1. 4H-silicon carbide [P63mc], point defect O_C, 4H polytype, hexagonal (h) C site, charge +1, 1 unpaired electron, no free-carrier scattering, 1e20 defects/cm³, averaged over directions: HSE06 (partly with r²SCAN force constants) + T-matrix and Boltzmann transport (remark: the same calculation in r2SCAN missed its lab check on dopants that give free carriers; the defect's scattering is probably a little low; leaves out scattering by the defect's spin or reorientation; from a small supercell, whose images affect the defect strongly) 300 K lattice thermal conductivity with phonon MFPs boundary-limited to 20 nm 25.2 W/mK, 300 K lattice thermal conductivity with phonon MFPs boundary-limited to 100 nm 53.2 W/mK, 300 K lattice thermal conductivity with phonon MFPs boundary-limited to 1000 nm 100 W/mK
2. wurtzite aluminum nitride [P63mc], point defect Cl_N, neutral, Cl relaxed off the site, averaged over directions: r²SCAN + T-matrix and Boltzmann transport (remark: this method missed its lab check; the change in the bonds probably reaches beyond the atoms calculated) phonon thermal conductivity at 300 K and a defect density of 1 × 10¹⁷ cm⁻³ 341 W/mK, lattice component of the thermal conductivity at 300 K with 1 × 10¹⁸ defects per cm³ 321 W/mK, lattice thermal conductivity at 300 K for a defect concentration of 1 × 10¹⁹ cm⁻³ 236 W/mK, lattice heat conductivity for 1 × 10²⁰ defects per cubic centimetre at 300 K 96.2 W/mK
3. alpha-alumina [R-3c], point defect As_Al, charge -2, As relaxed off the site, no free-carrier scattering, averaged over directions: PBEsol (partly with r²SCAN force constants) + T-matrix and Boltzmann transport (remark: the same calculation in r2SCAN missed its lab check on dopants that give free carriers; the defect's scattering is probably a little low) phonon thermal conductivity at 300 K and a defect density of 1 × 10¹⁷ cm⁻³ 36.4 W/mK, lattice component of the thermal conductivity at 300 K with 1 × 10¹⁸ defects per cm³ 36.1 W/mK, lattice thermal conductivity at 300 K for a defect concentration of 1 × 10¹⁹ cm⁻³ 33.8 W/mK, lattice heat conductivity for 1 × 10²⁰ defects per cubic centimetre at 300 K 23.6 W/mK, phononic thermal conductivity at 300 K with 1 × 10²¹ defects per cubic centimetre 10.5 W/mK
4. zinc blende gallium arsenide, Br incorporated on the As sublattice, charge +2, no free-carrier scattering: PBEsol (partly with r²SCAN force constants) + T-matrix and Boltzmann transport (remark: the same calculation in r2SCAN missed its lab check on dopants that give free carriers; the defect's scattering is probably a little low) phonon thermal conductivity at 300 K and a defect density of 1 × 10¹⁷ cm⁻³ 35.9 W/mK, lattice component of the thermal conductivity at 300 K with 1 × 10¹⁸ defects per cm³ 35.6 W/mK, lattice thermal conductivity at 300 K for a defect concentration of 1 × 10¹⁹ cm⁻³ 32.9 W/mK, lattice heat conductivity for 1 × 10²⁰ defects per cubic centimetre at 300 K 21.9 W/mK, phononic thermal conductivity at 300 K with 1 × 10²¹ defects per cubic centimetre 9.06 W/mK
5. C (carbon) [Fd-3m], point defect O_C, charge +1, 1 unpaired electron, no free-carrier scattering, 1e20 defects/cm³: PBEsol (partly with r²SCAN force constants) + T-matrix and Boltzmann transport (remark: the same calculation in r2SCAN missed its lab check on dopants that give free carriers; leaves out scattering by the defect's spin or reorientation; from a small supercell, whose images affect the defect strongly) 300 K lattice thermal conductivity with phonon MFPs boundary-limited to 20 nm 64.9 W/mK, 300 K lattice thermal conductivity with phonon MFPs boundary-limited to 100 nm 178 W/mK, 300 K lattice thermal conductivity with phonon MFPs boundary-limited to 1000 nm 398 W/mK
6. hexagonal gallium nitride, point defect Na_Ga, charge -2, no free-carrier scattering, averaged over directions: HSE06 (partly with r²SCAN force constants) + T-matrix and Boltzmann transport (remark: the same calculation in r2SCAN missed its lab check on dopants that give free carriers; the defect's scattering is probably a little low) phonon thermal conductivity at 300 K and a defect density of 1 × 10¹⁷ cm⁻³ 238 W/mK, lattice component of the thermal conductivity at 300 K with 1 × 10¹⁸ defects per cm³ 236 W/mK, lattice thermal conductivity at 300 K for a defect concentration of 1 × 10¹⁹ cm⁻³ 217 W/mK, lattice heat conductivity for 1 × 10²⁰ defects per cubic centimetre at 300 K 135 W/mK, phononic thermal conductivity at 300 K with 1 × 10²¹ defects per cubic centimetre 47.7 W/mK
7. c-indium oxide, point defect C_In, C2-symmetric In site, charge +1, C relaxed off the site, like an interstitial beside a vacancy, no free-carrier scattering, 1e20 defects/cm³: HSE06 (partly with r²SCAN force constants) + T-matrix and Boltzmann transport (remark: the same calculation in r2SCAN missed its lab check on dopants that give free carriers; the defect's scattering is probably a little low; rough, as an atom is too loosely held to be harmonic) 300 K lattice thermal conductivity with phonon MFPs boundary-limited to 20 nm 2.98 W/mK, 300 K lattice thermal conductivity with phonon MFPs boundary-limited to 100 nm 4.34 W/mK, 300 K lattice thermal conductivity with phonon MFPs boundary-limited to 1000 nm 6.78 W/mK
8. cubic indium phosphide [F-43m], point defect Hf_In, charge +1, no free-carrier scattering, 1e20 defects/cm³: PBEsol (partly with r²SCAN force constants) + T-matrix and Boltzmann transport (remark: the same calculation in r2SCAN missed its lab check on dopants that give free carriers) lattice thermal conductivity κL at 300 K in the mass-only approximation for defect scattering 29.7 W/mK
9. diamond-cubic germanium [Fd-3m], point defect Sb_Ge, charge +1, no free-carrier scattering, 1e20 defects/cm³: r²SCAN + T-matrix and Boltzmann transport (remark: this method missed its lab check on dopants that give free carriers) 300 K lattice thermal conductivity with phonon MFPs boundary-limited to 20 nm 7.64 W/mK, 300 K lattice thermal conductivity with phonon MFPs boundary-limited to 100 nm 16.1 W/mK, 300 K lattice thermal conductivity with phonon MFPs boundary-limited to 1000 nm 29.0 W/mK
10. B3 aluminum phosphide, point defect Si_Al, charge +1, no free-carrier scattering, 1e20 defects/cm³: r²SCAN + T-matrix and Boltzmann transport (remark: this method missed its lab check on dopants that give free carriers; the defect's scattering is probably a little low) κL (300 K, defect IFC perturbation only) 88.7 W/mK
11. ZnInGaO4 (indium gallium zinc oxide) [R3m], Zn vacancy, ordered model, charge -2, no free-carrier scattering, 1e20 defects/cm³: PBEsol (partly with r²SCAN force constants) + T-matrix and Boltzmann transport (remark: the same calculation in r2SCAN missed its lab check on dopants that give free carriers; the defect's scattering is probably a little low; the real, disordered material conducts heat much less well; a lower structure may have been missed; this charge state may not be the stable one) 300 K lattice thermal conductivity k⊥c 18.7 W/mK, lattice contribution to the thermal conductivity in the c direction at 300 K 14.8 W/mK
12. diamond cubic silicon, point defect Mo_i, neutral, 1e20 defects/cm³: r²SCAN + T-matrix and Boltzmann transport (remark: this method missed its lab check) κ_lat at 300 K with defect-induced IFC changes alone (defect mass set to zero) 105 W/mK
13. BN (boron nitride) [F-43m], point defect C_B, charge -1, C relaxed off the site, no free-carrier scattering, 1e20 defects/cm³: r²SCAN + T-matrix and Boltzmann transport (remark: this method missed its lab check on dopants that give free carriers) lattice thermal conductivity κL at 300 K in the mass-only approximation for defect scattering 811 W/mK
14. wurtzite zinc oxide, O vacancy, neutral, averaged over directions: HSE06 (partly with r²SCAN force constants) + T-matrix and Boltzmann transport (remark: the same calculation in r2SCAN missed its lab check; a lower structure may have been missed; this charge state may not be the stable one) phonon thermal conductivity at 300 K and a defect density of 1 × 10¹⁷ cm⁻³ 54.1 W/mK, lattice component of the thermal conductivity at 300 K with 1 × 10¹⁸ defects per cm³ 53.7 W/mK, lattice thermal conductivity at 300 K for a defect concentration of 1 × 10¹⁹ cm⁻³ 50.6 W/mK, lattice heat conductivity for 1 × 10²⁰ defects per cubic centimetre at 300 K 36.8 W/mK, phononic thermal conductivity at 300 K with 1 × 10²¹ defects per cubic centimetre 17.0 W/mK
15. monoclinic hafnium oxide [P21/c], point defect H_O, threefold O site, charge +1, no free-carrier scattering, 1e20 defects/cm³, averaged over directions: HSE06 (partly with r²SCAN force constants) + T-matrix and Boltzmann transport (remark: the same calculation in r2SCAN missed its lab check on dopants that give free carriers; the host's anharmonic force constants fit less well than usual) lattice thermal conductivity κL at 300 K in the mass-only approximation for defect scattering 13.0 W/mK
16. rock salt magnesium oxide, point defect Cu_Mg, charge -1, no free-carrier scattering: PBEsol (partly with r²SCAN force constants) + T-matrix and Boltzmann transport (remark: the same calculation in r2SCAN missed its lab check on dopants that give free carriers; the defect's scattering is probably a little low) phonon thermal conductivity at 300 K and a defect density of 1 × 10¹⁷ cm⁻³ 54.2 W/mK, lattice component of the thermal conductivity at 300 K with 1 × 10¹⁸ defects per cm³ 53.9 W/mK, lattice thermal conductivity at 300 K for a defect concentration of 1 × 10¹⁹ cm⁻³ 52.1 W/mK, lattice heat conductivity for 1 × 10²⁰ defects per cubic centimetre at 300 K 43.3 W/mK, phononic thermal conductivity at 300 K with 1 × 10²¹ defects per cubic centimetre 21.6 W/mK